{"compound": "Ge2B2O5", "space_group": "#1", "method": "r2SCAN", "remark": "signs depend on the cell's orientation", "piezoelectric modulus e21 [C m⁻²]": 0.14, "piezoelectric modulus e22 [C m⁻²]": 0.47, "piezoelectric modulus e23 [C m⁻²]": 0.13, "piezoelectric modulus e24 [C m⁻²]": -0.02, "piezoelectric modulus e25 [C m⁻²]": -0.13, "piezoelectric modulus e26 [C m⁻²]": -0.19}
{"compound": "La2Zr2O7 pyrochlore", "system": "mobile electrons", "method": "r2SCAN + SOC", "peak τ-scaled power factor σS²/τ at 300 K [×10¹⁰ W/(m K² s)]": 5.5, "peak τ-scaled power factor σS²/τ at 600 K [×10¹⁰ W/(m K² s)]": 12, "peak τ-scaled power factor σS²/τ at 900 K [×10¹⁰ W/(m K² s)]": 15}